DFT results

When ordered Al0.75In0.25P0.25As0.25Sb0.5 [Cm] is calculated with PBEsol, the reciprocal of the direction-averaged inverse hole effective mass is 0.162 m₀, the Hill-averaged shear modulus GH is 31.49 GPa, the aggregate Young's modulus Y (VRH) is 80.57 GPa, the maximum zone-centre vibrational frequency of the computational cell is 386.8 cm^-1, the E_mix (ref. In4PAsSb2 and Al4PAsSb2, both I-42m) is 1.670 meV per atom and the isotropic Poisson ratio (VRH) is 0.279.
We ran HSE06 on In5P4Sb [Cm] (remark: without LO-TO splitting) and found that its maximum zone-center phonon frequency (no LO-TO splitting) is 334 cm^-1.
We ran DD-PBE0 on ordered Mg0.25Cd0.5Hg0.25S0.25Se0.75 [Pm] and found that its computed electronic band gap is 1.50 eV.
When CaLi4P2 [R-3m] is calculated with r2SCAN, the reciprocal of the direction-averaged inverse hole effective mass is 0.441 m₀.
When Fr2SbIBr4 [I4mm] is calculated with r2SCAN+SOC, the volume is 45.2 Å^3/atom.
We ran GFN1-xTB (tight binding) on Ag3CuCl4 [I-42m] ((100)-plane biaxial strain: +1.2%) and found that its volume is 25.7 Å^3/atom.
When Sc3Ir2Zn [P4/mmm] is calculated with r2SCAN, the enthalpy of formation is -0.92 eV/atom.
We ran r2SCAN on EuIn2O4I [P4/mmm] (remark: without LO-TO splitting) and found that its maximum zone-center phonon frequency (no LO-TO splitting) is 558 cm^-1.